Calculated properties

DFT-r2SCAN run on NbZr2Mg (P4/mmm, #123) finished: absorptive part ε_2 of the interband dielectric function averaged from 800 to 2500 nm = 37
DFT-r2SCAN run on SnPdTm (Pnma, #62) finished: absorptive part ε_2 of the interband dielectric function averaged from 800 to 2500 nm = 19
DFT-r2SCAN run on Ti3HfN2 (C2/m, #12) finished: absorptive part ε_2 of the interband dielectric function averaged from 800 to 2500 nm = 33
DFT-r2SCAN run on In3CuZr2 (Cm, #8) finished: absorptive part ε_2 of the interband dielectric function averaged from 800 to 2500 nm = 31
DFT-r2SCAN run on Ru5Zr3B2 (P4/mbm, #127) finished: absorptive part ε_2 of the interband dielectric function averaged from 800 to 2500 nm = 27
DFT-r2SCAN run on TaTiSi2Sb2 (P4mm, #99) finished: absorptive part ε_2 of the interband dielectric function averaged from 800 to 2500 nm = 17
r2SCAN+rVV10 run on La4Ba2As3O2 (I4/mmm, #139) finished: absorptive part ε_2 of the interband dielectric function averaged from 800 to 2500 nm = 11
DFT-r2SCAN run on Sn2IrCa2 (C2/m, #12) finished: absorptive part ε_2 of the interband dielectric function averaged from 800 to 2500 nm = 20
DFT-r2SCAN run on Pd12BaSi6 (R-3m, #166) finished: absorptive part ε_2 of the interband dielectric function averaged from 800 to 2500 nm = 32
DFT-r2SCAN run on Pt9MgSc2 (P4/mmm, #123) finished: absorptive part ε_2 of the interband dielectric function averaged from 800 to 2500 nm = 27
DFT-r2SCAN run on Al3RuSc10 (P63/mmc, #194) finished: absorptive part ε_2 of the interband dielectric function averaged from 800 to 2500 nm = 39
DFT-r2SCAN run on AgEu2Si3 (Fddd, #70) finished: absorptive part ε_2 of the interband dielectric function averaged from 800 to 2500 nm = 18
DFT-r2SCAN run on ZrSnGe (Cmcm) finished: absorptive part ε_2 of the interband dielectric function averaged from 800 to 2500 nm = 37
DFT-r2SCAN run on Ta2HfSb (Cmcm, #63) finished: absorptive part ε_2 of the interband dielectric function averaged from 800 to 2500 nm = 38
DFT-r2SCAN run on Au2La3Ge4 (C2/m, #12) finished: absorptive part ε_2 of the interband dielectric function averaged from 800 to 2500 nm = 26
DFT-r2SCAN run on Au2RhIn (I-4m2) finished: absorptive part ε_2 of the interband dielectric function averaged from 800 to 2500 nm = 22